DFT results

crystal	system	method	log10 of the forward rate constant in s⁻¹ at 200 °C	log10 of the forward rate constant in s⁻¹ at 300 °C	log10 of the forward rate constant in s⁻¹ at 400 °C	log10(k$_{rev}$/s⁻¹) at 300 °C, per site at unit coverages
the reaction CH3CH2I* → C2H5* + I* on Ir(111) precovered with 2.9 PF3 per nm²	1.03 nm² cell	harmonic transition-state theory on RPBE//rev-vdW-DF2	2.2	4.0	5.3	-2.5